We ran ωB97M-V/SMD//B3LYP-D4 on Int-1 of uncatalysed aqueous hydrolysis of Si–O in the SiO$_{2}$ model cluster SiF$_{3}$–OSiH$_{3}$ (2 further explicit waters, in pure water, associative path; at this point: adduct) and found that its Wiberg bond index (WBI) for the Si-O bond to the departing group is 0.70, its intrinsic atomic orbital (IAO) charge on the Si center is 2.03 e and its IAO charge on the leaving O is -1.03 e.
When the intermediate in the aqueous cleavage of the Si-O bond of Si(CF3)(OH)2-OSiH3 (a cluster model of a low-k film or a silane's monolayer) by OH⁻ (3 further explicit waters, etchant at 1 mol/L, associative path; at this point: adduct) is calculated with ωB97M-V/SMD//B3LYP-D4, the Wiberg bond index (WBI) for the Si-O bond to the departing group is 0.53, the intrinsic atomic orbital (IAO) charge on the Si center is 1.73 e and the IAO charge on the leaving O is -1.02 e.
When the third transition state in the aqueous cleavage of the Si-O bond of Si(OH)3-OSn(OH)3 (a cluster model of a silicate of Sn) by HF (3 further explicit waters, etchant at 1 mol/L, associative path; at this point: Si-O breaks) is calculated with ωB97M-V/SMD//B3LYP-D4, the Wiberg bond index (WBI) for the Si-O bond to the departing group is 0.22, the intrinsic atomic orbital (IAO) charge on the Si center is 1.95 e and the IAO charge on the leaving O is -0.88 e.
We ran ωB97M-V/SMD//B3LYP-D4 on the second transition state in the aqueous cleavage of the Si-O bond of Si(OH)3-OPO(OH)2 (a cluster model of phosphosilicate glass) by two HF (3 further explicit waters, etchant at 1 mol/L, its parts already together, associative path; at this point: Si-O breaks) and found that its Wiberg bond index (WBI) for the Si-O bond to the departing group is 0.17, its intrinsic atomic orbital (IAO) charge on the Si center is 1.98 e and its IAO charge on the leaving O is -1.00 e.
When the second transition state in the aqueous cleavage of the Si-O bond of Si(NH2)3-OSiH3 (a cluster model of silicon oxynitride) by H3PO4 with H3O⁺ (3 further explicit waters, etchant at 1 mol/L, its parts already together, associative path; at this point: 2 H transfers) is calculated with ωB97M-V/SMD//B3LYP-D4, the Wiberg bond index (WBI) for the Si-O bond to the departing group is 0.73, the intrinsic atomic orbital (IAO) charge on the Si center is 1.82 e and the IAO charge on the leaving O is -1.01 e.
We ran ωB97M-V/SMD//B3LYP-D4 on the intermediate in the aqueous cleavage of the Si-O bond of Si(OH)3-OHf(OH)3 (a cluster model of a silicate of Hf) by water (helped by H3PO4) (3 further explicit waters, etchant at 1 mol/L, associative path; at this point: adduct) and found that its Wiberg bond index (WBI) for the Si-O bond to the departing group is 0.47, its intrinsic atomic orbital (IAO) charge on the Si center is 1.88 e and its IAO charge on the leaving O is -0.83 e.
When TS1 for Si–O bond cleavage in SiF$_{3}$-OSi(OH)$_{3}$ (SiO$_{2}$ cluster model) by aqueous OH⁻ (no further explicit waters, etchant at 1 mol/L, associative path; at this point: Si-O forms and H transfer) is calculated with ωB97M-V/SMD//B3LYP-D4, the Wiberg bond index (WBI) for the Si-O bond to the departing group is 0.82, the intrinsic atomic orbital (IAO) charge on the Si center is 2.10 e, the IAO charge on the leaving O is -1.03 e and the Wiberg bond index (WBI) for the incipient Si–O bond is 0.13.
When the second transition state in the aqueous cleavage of the Si-O bond of SiF3-OTi(OH)3 (a cluster model of a silicate of Ti) by F⁻ (3 further explicit waters, etchant at 1 mol/L, associative path; at this point: Si-O forms) is calculated with ωB97M-V/SMD//B3LYP-D4, the Wiberg bond index (WBI) for the Si-O bond to the departing group is 0.69, the intrinsic atomic orbital (IAO) charge on the Si center is 2.01 e, the IAO charge on the leaving O is -0.88 e and the Wiberg bond index (WBI) for the incipient Si–O bond is 0.08.